{"formula": "α-cristobalite SiO2(101) with 4.9 NH2 per nm²", "case": "reaction N-H* + HfCp(NMe2)3 → N-Hf(C5H5)(NMe2)2* + HNMe2 (HfCp(NMe2)3 = (cyclopentadienyl)tris(dimethylamido)hafnium), 1.63 nm² cell", "xc": "r²SCAN+rVV10", "remark": "this method missed its lab check on barriers; the slab has a lower form; the surface is metastable, as it has a lower form", "energy barrier with respect to the adsorbed state [eV]": 0.55, "transition-state energy relative to the separated reactants [eV]": -0.36}
{"formula": "a-HfO₂ with a surface OH coverage of 6.7 per nm²", "case": "reaction O-H* + MoCl5 → O-MoCl4* + HCl at a full inhibitor layer of acetylacetone (enol) (bound by Hacac + OH* → C5H7O2* + H2O; 3.3 per nm²), slab cell with a surface area of 1.19 nm²", "xc": "optB88-vdW//r²SCAN+rVV10", "remark": "not checked against measurements; an electron may have moved between the precursor and the surface; from a constrained structure, not a true saddle; one patch of a glass that a learned potential made; the adsorbed precursor is ionized, so this holds only at about one per cell", "energy barrier with respect to the adsorbed state [eV]": 1.18}